| compound | space group | case | method | remark | surface energy σ [J/m²] |
|---|---|---|---|---|---|
| (10-10) Ca5Nb4O15 surface | P-3c1 | - | DFT-r2SCAN | - | 1.11 |
| (112) B2CIr2Y surface | I4/mmm | - | DFT-r2SCAN | - | 1.70 |
| (110) Co2Ga3Sr surface | Cmcm | - | DFT-r2SCAN | - | 1.09 |
| TiCrAs2 | Pmma | (011) surface | DFT-r2SCAN | - | 1.15 |
| (10-12) hexagonal NbSi2 surface | - | - | DFT-r2SCAN | - | 2.25 |
| (001) CdCsIn3 surface | I4mm | - | r²SCAN+rVV10 | - | 0.55 |
| (110) Dy2PdTb surface | Pnma | - | DFT-r2SCAN | - | 1.14 |
| (031) Ag2BaSiTe4 surface | I222 | - | r²SCAN+rVV10 | - | 0.47 |
| BiNiO3 | P-1 | (-112) surface | r²SCAN+U | - | 0.94 |
| (20-21) CaIn2P2 surface | P63/mmc | - | r²SCAN+rVV10 | may be polar | 0.98 |
| (011) Cl4N3Sb surface | P21/c | - | r²SCAN+rVV10 | - | 0.10 |
| (001) GaO4Ta surface | Pnc2 | - | DFT-r2SCAN | - | 1.17 |